{"compound": "MgSrO4", "space_group": "C2", "method": "DFT (PBEsol)", "low-frequency dielectric constant": 9.0}
{"compound": "CaGeTe2", "space_group": "R-3m", "method": "DFT (PBEsol)", "low-frequency dielectric constant": 40.3}